Calculated properties

Compound & Symmetry & Method & Remark & ΔH$_{mix}$ relative to YbCo$_2$ (Fd$\bar{3}$m) and LuCo$_2$ (Fd$\bar{3}$m) [meV atom⁻¹] \\
\hline
YbLu3Co8 & P-4m2 & HSE & doubtful: it includes the strain energy of another functional's geometry & -7.257 \\